With Stillinger-Weber (force field), we obtain for ordered Hg0.5Zn0.5Te (No. 160) (-1% (11-20) biaxial strain) a strain energy Es of 1.468 meV atom⁻¹ and a mean in-plane stress σ∥ (positive = tensile) of -0.766 GPa.
With r2SCAN, we obtain for Pb3CdSn2S6 (No. 65) (+0.75% (100) biaxial strain) a strain energy Es of 1.129 meV atom⁻¹ and a mean in-plane stress σ∥ (positive = tensile) of 1.014 GPa.
With PET-OMat-S+D3(BJ) (machine-learned potential), we obtain for WMo3S4Se4 (No. 156) (-2.4% (0001) biaxial strain) a strain energy Es of 16.79 meV atom⁻¹ and a mean in-plane stress σ∥ (positive = tensile) of -6.201 GPa.
With PET-OMat-S (machine-learned potential), we obtain for TiVO4 (No. 65) ((100) biaxial strain, ε∥ = +1.5%, ε⊥ = 0) a strain energy Es of 8.303 meV atom⁻¹ and a mean in-plane stress σ∥ (positive = tensile) of 8.145 GPa.
Calculations on Cu2InAlO4 (No. 166) (+3% uniaxial strain parallel to [0001]) with PBEsol yield a strain energy Es of 11.53 meV atom⁻¹.
With SevenNet-l3i5 (machine-learned potential), we obtain for SrHfCu10 (No. 191) (-1.5% (10-10) biaxial strain) a strain energy Es of 3.302 meV atom⁻¹ and a mean in-plane stress σ∥ (positive = tensile) of -2.442 GPa.
Calculations on a two-dimensional (2D) nanosheet of TaTeSe (uniaxial strain of +2.4% in the sheet plane, transverse to the shortest primitive vector) with PET-MAD-S 1.6 (machine-learned potential) yield a strain energy Es of 3.753 meV atom⁻¹ and a 2D uniaxial stress σ (positive in tension) of 1.375 N/m.
Calculations on W3MoSe5Te3 (No. 6) ([010]–[001] shear strain: +3.6%) with PBE+D3(BJ) yield a strain energy Es of 2.158 meV atom⁻¹ and a shearing stress (τ) of 0.874 GPa.
Calculations on ordered Al0.5In0.5N (No. 160) (+1% (0001) biaxial strain) with PET-OMAD-S (machine-learned potential) yield a strain energy Es of 2.478 meV atom⁻¹ and a mean in-plane stress σ∥ (positive = tensile) of 3.061 GPa.
Calculations on BaSrHf2O6 (P4/mmm) (+1.5% biaxial strain in the (001) plane, other dimensions held) with PBEsol (remark: doubtful) yield a strain energy Es of 7.834 meV atom⁻¹.
Calculations on hexagonal La2O2S (P-3m1) (-1.2% biaxial strain in the (11-20) plane) with PBEsol yield a strain energy Es of 3.229 meV atom⁻¹ and a mean in-plane stress σ∥ (positive = tensile) of -2.155 GPa.
With PBEsol, we obtain for PbSiGe2 (No. 115) (+1.2% uniaxial strain parallel to [100]) a strain energy Es of 0.852 meV atom⁻¹ and a longitudinal stress in uniaxial tension (+) or compression (−) of 0.850 GPa.
With r2SCAN, we obtain for a two-dimensional (2D) nanosheet of tungsten disulfide (biaxially strained in plane by +1.5%) a strain energy Es of 7.253 meV atom⁻¹ and a mean in-plane stress (σxx + σyy)/2 (negative in compression) of 2.730 N/m.
Calculations on ScInGaN3 (No. 8) (-1.6% (100) biaxial strain) with PBEsol yield a strain energy Es of 5.848 meV atom⁻¹ and a mean in-plane stress σ∥ (positive = tensile) of -4.082 GPa.
Calculations on W3MoTeSe7 (No. 6) ((001) biaxial strain, ε∥ = +3%, ε⊥ = 0) with MACE-MPA-0+D3(BJ) (machine-learned potential) yield a strain energy Es of 25.14 meV atom⁻¹ and a mean in-plane stress σ∥ (positive = tensile) of 5.905 GPa.
Calculations on Ti4PtSi3 (No. 6) (-3% uniaxial strain parallel to [001]) with SevenNet-l3i5 (machine-learned potential) yield a strain energy Es of 3.373 meV atom⁻¹ and a longitudinal stress in uniaxial tension (+) or compression (−) of -2.251 GPa.
With PBEsol, we obtain for LuYO3 (No. 156) ((0001) biaxial strain, ε∥ = +2%, ε⊥ = 0) a strain energy Es of 12.42 meV atom⁻¹ and a mean in-plane stress σ∥ (positive = tensile) of 7.806 GPa.
With MACE-MPA-0 (machine-learned potential), we obtain for Hf2NbO6 (No. 164) (uniaxial ε_[0001] = -3.6%, ε⊥ = 0) a strain energy Es of 15.66 meV atom⁻¹ and a longitudinal stress in uniaxial tension (+) or compression (−) of -13.35 GPa.
Calculations on SrCu2O2 (No. 141) (-1.6% (001) biaxial strain) with MACE-MPA-0 (machine-learned potential) yield a strain energy Es of 2.160 meV atom⁻¹ and a mean in-plane stress σ∥ (positive = tensile) of -1.476 GPa.
Calculations on ordered Ni3Ge0.5Si0.5 (No. 123) ((001) biaxial strain, ε∥ = -3%, ε⊥ = 0) with PBEsol yield a strain energy Es of 33.42 meV atom⁻¹ and a mean in-plane stress σ∥ (positive = tensile) of -18.11 GPa.
Calculations on InB3P4 (No. 215) (uniaxial ε_[111] = +2.4%, ε⊥ = 0) with CHGNet 0.3.0+D3(BJ) (machine-learned potential) yield a strain energy Es of 3.767 meV atom⁻¹ and a longitudinal stress in uniaxial tension (+) or compression (−) of 3.578 GPa.
Calculations on ThCoGa4 (Cmcm) (-3% uniaxial strain along [001]) with PET-OMat-S (machine-learned potential) yield a strain energy Es of 5.504 meV atom⁻¹ and a longitudinal stress in uniaxial tension (+) or compression (−) of -3.297 GPa.
With SevenNet-l3i5 (machine-learned potential), we obtain for ordered Sn0.5Ge0.5O2 (No. 113) ([001]–[110] shear strain: +4.5%) a strain energy Es of 7.080 meV atom⁻¹ and a shearing stress (τ) of 4.518 GPa.
Calculations on ordered Hf0.5Zr0.5O2 (No. 115) (+1% (001) biaxial strain) with PBEsol yield a strain energy Es of 3.715 meV atom⁻¹ and a mean in-plane stress σ∥ (positive = tensile) of 5.732 GPa.